Computed values

the process e⁻ + Mo(CO)3(PH3) → Mo(CO)3⁻ + PH3 (DEA, gas phase) was studied in r2SCAN-D4//ωB97X-D3(BJ) (remark: not checked against measurements), where its 0 K thermochemical limit for the reaction equals -0.07 eV.
Within PBE0-D3(BJ)//ωB97X-D3(BJ), the gas-phase dissociative ionization e⁻ + CuCp → Cu⁺ + Cp + 2 e⁻ (remark: not checked against measurements) is found to have a 0 K thermochemical limit for the reaction of 10.13 eV.
the BH(CF3)⁺ + H + 2e⁻ channel in electron ionization of gaseous BH2(CF3) was studied in B2GP-PLYP-D3(BJ)//ωB97X-D3(BJ) (remark: not checked against measurements), where its 0 K thermochemical limit for the reaction equals 13.37 eV.
Within CCSD(T)//ωB97X-D3(BJ), electron-impact ion-pair formation from gas-phase Rh(CO)(NO) producing Rh(NO)⁻ and CO⁺ (remark: not checked against measurements; some of this molecule's thresholds have a large triples correction) is found to have a 0 K thermochemical limit for the reaction of 14.89 eV.
Within B2GP-PLYP-D3(BJ)//ωB97X-D3(BJ), the CdBr + Br⁻ channel of DEA to gaseous CdBr2 (remark: not checked against measurements) is found to have a 0 K thermochemical limit for the reaction of 0.13 eV.
the B(CF3)Cl⁺ + Cl + 2e⁻ channel in electron ionization of gaseous B(CF3)Cl2 was studied in r2SCAN-D4//ωB97X-D3(BJ) (remark: not checked against measurements), where its 0 K thermochemical limit for the reaction equals 13.41 eV.
Within CCSD(T)//ωB97X-D3(BJ), the gas-phase dissociative electron attachment e⁻ + BOCl → BCl + O⁻ (remark: not checked against measurements) is found to have a 0 K thermochemical limit for the reaction of 6.67 eV.
Within ωB97M-V//ωB97X-D3(BJ), the gas-phase DEA pathway from AsO(OH)2 to the fragment anion OH⁻ and its neutral counterpart AsO(OH) (remark: not checked against measurements) is found to have a 0 K thermochemical limit for the reaction of -0.21 eV.
Within B2GP-PLYP-D3(BJ)//ωB97X-D3(BJ), the AsHI + H⁻ channel of DEA to gaseous AsH2I (remark: not checked against measurements) is found to have a 0 K thermochemical limit for the reaction of 2.32 eV.
the gas-phase dissociative electron attachment e⁻ + nOctSH → CH3CH2CH2CH2CH2CH2CH2CH2⁻ + SH (parent molecule: 1-octanethiol) was studied in PBE0-D3(BJ)//ωB97X-D3(BJ) (remark: not checked against measurements), where its 0 K thermochemical limit for the reaction equals 3.22 eV.
the Te(NCO) + Cl⁻ channel of DEA to gaseous TeCl(NCO) was studied in r2SCAN-D4//ωB97X-D3(BJ) (remark: not checked against measurements), where its 0 K thermochemical limit for the reaction equals -1.00 eV.
Within r2SCAN-D4//ωB97X-D3(BJ), the gas-phase dissociative ionization e⁻ + NEt2 → NEt⁺ (rearranged) + C2H5 + 2 e⁻ (parent molecule: diethylaminyl radical) (remark: not checked against measurements) is found to have a 0 K thermochemical limit for the reaction of 9.78 eV.
the gas-phase dissociative electron attachment e⁻ + Rh(allyl)(CO)3 → Rh(CO)3⁻ + allyl was studied in PBE0-D3(BJ)//ωB97X-D3(BJ) (remark: not checked against measurements), where its 0 K thermochemical limit for the reaction equals -0.11 eV.
Within r2SCAN-D4//ωB97X-D3(BJ), the gas-phase dissociative ionization e⁻ + ZnEt(iBu) → Zn(iBu)⁺ + C2H5 + 2 e⁻ (remark: not checked against measurements) is found to have a 0 K thermochemical limit for the reaction of 9.41 eV.
the gas-phase DEA pathway from SbCl2(SH) to the fragment anion SH⁻ and its neutral counterpart SbCl2 was studied in B2GP-PLYP-D3(BJ)//ωB97X-D3(BJ) (remark: not checked against measurements), where its 0 K thermochemical limit for the reaction equals 0.38 eV.
Within r2SCAN-D4//ωB97X-D3(BJ), the gas-phase dissociative electron attachment e⁻ + ZrCl3(Me-amd) → ZrCl3⁻ + Me-amd (Me-amd: N,N'-dimethylacetamidinato) (remark: not checked against measurements; a ground state's spin is unsure) is found to have a 0 K thermochemical limit for the reaction of 3.26 eV.
Within r2SCAN-D4//ωB97X-D3(BJ), the gas-phase dissociative electron attachment e⁻ + SiH2(SiMe3) → SiH(SiMe3)⁻ + H (remark: not checked against measurements) is found to have a 0 K thermochemical limit for the reaction of 1.66 eV.
Within B2GP-PLYP-D3(BJ)//ωB97X-D3(BJ), the reaction BCl2(OH)(g) + e⁻ → BCl2⁺(g) + OH(g) + 2e⁻ (remark: not checked against measurements) is found to have a 0 K thermochemical limit for the reaction of 13.54 eV.
the gas-phase ion-pair formation e⁻ + RuMeCl2 → RuMeCl⁺ + Cl⁻ + e⁻ was studied in r2SCAN-D4//ωB97X-D3(BJ) (remark: not checked against measurements), where its 0 K thermochemical limit for the reaction equals 8.30 eV.
the gas-phase dissociative electron attachment e⁻ + cyclopentanone → C5H7O (SMILES O=C1[CH]CCC1) + H⁻ was studied in ωB97M-V//ωB97X-D3(BJ) (remark: not checked against measurements), where its 0 K thermochemical limit for the reaction equals 3.10 eV.
Within B2GP-PLYP-D3(BJ)//ωB97X-D3(BJ), the gas-phase dissociative ionization e⁻ + SrCl2 → SrCl + Cl⁺ + 2 e⁻ (remark: not checked against measurements) is found to have a 0 K thermochemical limit for the reaction of 17.66 eV.
H⁻ formation from gaseous C2HF by electron-induced ion-pair dissociation, leaving C2F⁺ (parent molecule: fluoroacetylene) was studied in r2SCAN-D4//ωB97X-D3(BJ) (remark: not checked against measurements), where its 0 K thermochemical limit for the reaction equals 15.82 eV.
dissociative electron capture by gaseous BBr2I to give BBr2⁻ and atomic iodine was studied in CCSD(T)//ωB97X-D3(BJ) (remark: not checked against measurements), where its 0 K thermochemical limit for the reaction equals 1.62 eV.
Within CCSD(T)//ωB97X-D3(BJ), the gas-phase ion-pair formation e⁻ + Me2S2 → CH3SS⁻ + CH3⁺ + e⁻ (parent molecule: dimethyl disulfide) (remark: not checked against measurements) is found to have a 0 K thermochemical limit for the reaction of 10.53 eV.
the gas-phase dissociative ionization e⁻ + PH2(NEtMe) → PH2 + NEtMe⁺ (rearranged) + 2 e⁻ was studied in ωB97M-V//ωB97X-D3(BJ) (remark: not checked against measurements), where its 0 K thermochemical limit for the reaction equals 7.99 eV.
the gas-phase dissociative ionization e⁻ + InMe2(PH3) → InMe2 + PH3⁺ + 2 e⁻ was studied in CCSD(T)//ωB97X-D3(BJ) (remark: not checked against measurements), where its 0 K thermochemical limit for the reaction equals 10.04 eV.
the gas-phase dissociative ionization e⁻ + ZnMeCl → ZnMe + Cl⁺ + 2 e⁻ was studied in B2GP-PLYP-D3(BJ)//ωB97X-D3(BJ) (remark: not checked against measurements), where its 0 K thermochemical limit for the reaction equals 17.50 eV.
Within ωB97M-V//ωB97X-D3(BJ), the gas-phase dissociative electron attachment e⁻ + TiCl3(OiPr) → TiCl3 + OiPr⁻ (remark: not checked against measurements) is found to have a 0 K thermochemical limit for the reaction of 2.23 eV.
Within PBE0-D3(BJ)//ωB97X-D3(BJ), the gas-phase dissociative ionization e⁻ + GaMe(SMe) → Ga(SMe) + CH3⁺ + 2 e⁻ (remark: not checked against measurements) is found to have a 0 K thermochemical limit for the reaction of 11.23 eV.
Within B2GP-PLYP-D3(BJ)//ωB97X-D3(BJ), the gas-phase dissociative ionization e⁻ + SnMe(SiH3) → Sn(SiH3) + CH3⁺ + 2 e⁻ (remark: not checked against measurements) is found to have a 0 K thermochemical limit for the reaction of 12.01 eV.
Within PBE0-D3(BJ)//ωB97X-D3(BJ), the gas-phase dissociative ionization e⁻ + Zn(allyl)2 → Zn(allyl) + allyl⁺ + 2 e⁻ (remark: not checked against measurements) is found to have a 0 K thermochemical limit for the reaction of 10.38 eV.
the gas-phase dissociative ionization e⁻ + TiF4(py) → TiF3(py)⁺ + F + 2 e⁻ (py: pyridine) was studied in PBE0-D3(BJ)//ωB97X-D3(BJ) (remark: not checked against measurements), where its 0 K thermochemical limit for the reaction equals 11.78 eV.